Formula & Symmetry & System & Functional & Remark & Result \\
\hline
amorphous InGaZnO4 of low density (4.75 g/cm³) & - & In atom (with a share of the trapped electrons; neighbours O at 2.27, 2.27, 2.29 and 2.40 Å; nearest metal Zn at 2.68 Å; 1.6 Å from the defect) at an O vacancy (charge 0; the missing O was bonded to 1 In and 3 Zn; nearest metals Zn at 1.6 Å, In at 1.6 Å, Zn at 2.3 Å, Zn at 3.0 Å and Zn at 3.1 Å) & HSE06 ΔSCF on r²SCAN geometries & not checked against measurements; a learned potential made the glass; includes a lasting rearrangement of the glass & In 3d core-level shift (CLS) from the mean In binding energy in the pristine film -0.24 eV \\
gaseous ReO2F3 & - & name: trifluorodioxorhenium & binary-encounter-Bethe (BEB) theory on Hartree-Fock orbitals with an ωB97M-V threshold & not checked against measurements; Hartree-Fock's electronic state may differ from DFT's & total electron ionization cross section at 15 eV 0.0598 Å²; total electron ionization cross section at 20 eV 0.703 Å²; total electron ionization cross section at 30 eV 3.24 Å²; total electron ionization cross section at 50 eV 6.21 Å²; total electron ionization cross section at 70 eV 7.54 Å²; total electron ionization cross section at 100 eV 8.25 Å² \\
the aqueous conversion of [Cu(NCS)(H2O)3] (distorted tetrahedral, singlet, ligand bound by 1 N) to [Cu(NCS)(H2O)2] (T-shaped, singlet, ligand bound by 1 N) & - & balanced by liquid water; ligand, in any protonation state: thiocyanate & PBE0-D3(BJ)/SMD//B3LYP-D4 with no outer waters & not checked against measurements & ΔG⦵ at 25 °C -11.5 kJ mol⁻¹ \\
superlattice intrinsic stacking fault on (1 1 1) with displacement vector 1/3[-1 -1 2] in L12 Al3Lu & - & - & r²SCAN + Landauer transport & this method missed its lab check on pure metals' clean boundaries & RA product 0.583 fΩ m²; average reflection probability R 24.1 %; area-normalized Landauer conductance 0.4128 ×10¹⁵ S/m² \\
CF2 adsorbed at a hydroxylated wurtzite ZnO(0001) surface bearing 5.6 OH in bridging sites per nm² & - & coverage 0.92 × 10¹⁴ cm⁻², molecular state & rev-vdW-DF2//r²SCAN+rVV10 & not checked against measurements; the slab has an unscreened polarization field; at best metastable, as a reacted form is lower in r2SCAN+rVV10; a bond of the surface opens & E_ads (negative for stable adsorption) -2.10 eV \\
Ca-doped antipolar orthorhombic Pbca ZrO2 with 3.12% Ca on the cation sites and 1.56% charge-compensating O vacancies on the O sites & - & polar-phase (111) in-plane lattice, ε_∥ = -3%, this phase in its lowest-energy epitaxial orientation, single quasirandom Zr31CaO63 supercell & r²SCAN+rVV10 & - & average effective coordination number of Ca 5.8; average length of bonds to Ca 2.276 Å; average effective coordination number of Zr 6.7; average length of bonds to Zr 2.125 Å; average effective coordination number of O 3.4; average length of bonds to O 2.126 Å \\
Ir-Al compound IrAl3 & P6_3/mmc & - & optB88-vdW//rev-vdW-DF2 & - & Δ_fH at T = 298 K within the harmonic approximation -0.680 eV atom⁻¹ \\
4H-SiC & - & pair made of a hydrogen interstitial and a hydrogen interstitial, 4H polytype, charge -1, spin 1/2, about C1 symmetry, nucleus: Si with 4 C at 1.89 to 1.90 Å and 1 H at 1.95 Å, 1.95 Å from the atom with the most spin & PBEsol on HSE06 geometries & this charge is never the stable one & spin density integrated over the atom's Voronoi cell 0.019 electrons \\
HfZrO4 (hafnium zirconium oxide) & Pc & vacant zirconium site, polar orthorhombic phase, Hf and Zr in alternate (001) planes, charge -1, spin 1/2, about C1 symmetry, nucleus: Zr with 7 O at 2.09 to 2.32 Å, 2.98 Å from the atom with the most spin & DD-PBE0 on HSE06 geometries & the state is in doubt; the isotropic part is numerically unsure by about 3 MHz; the isotropic part lacks core polarization & isotropic ⁹¹Zr HFCC -18.7 MHz \\
the gas-phase reaction Ir(iPr-amd)(chd) → Ir(iPr-amd) + chd & - & chd: 1,3-cyclohexadiene, iPr-amd: N,N'-diisopropylacetamidinato & a collision-limit estimate on ωB97M-V//PBE0-D3(BJ) & not checked against measurements & log10 of the upper limit to the high-pressure-limit rate constant (s⁻¹) at 200 °C -24.0; log10 of the upper limit to the high-pressure-limit rate constant (s⁻¹) at 300 °C -16.2; log10 of the upper limit to the high-pressure-limit rate constant (s⁻¹) at 400 °C -10.8 \\
Si(001)-(2×1):Cl with a single Ge atom directly beneath the reaction site & - & reaction GeH4(g) + Cl* → H* + GeH3Cl(g) (exchange with a surface group; the two bonds swap partners) at a surface Si atom, 2.36 nm² surface cell & HSE06-D3(BJ)//r²SCAN+rVV10 & not checked against measurements & E_ads of the unreacted molecule (negative = bound) -0.17 eV; net reaction energy including product desorption, from separated reactants to separated products 0.28 eV; ΔE_rxn from the separated reactants to the adsorbed products, prior to desorption 0.19 eV; desorption energy of the gaseous product 0.10 eV \\
bare Cu(111) & - & reaction HfI4 → HfI3* + I* at a full inhibitor layer of pyridine (bound by pyridine → C5H4N* + ½ H2; 4.7 per nm²), 1.48 nm² cell & r²SCAN+rVV10 & not checked against measurements; the inhibitors move aside, over an unknown barrier & apparent activation energy relative to the separated reactants 0.26 eV; activation energy from the adsorbed state 0.87 eV; change in transition-state energy on inhibition, inhibited minus uninhibited, most favourable site on each surface 2.89 eV; reaction energy from the separated reactants to the adsorbed products 0.06 eV \\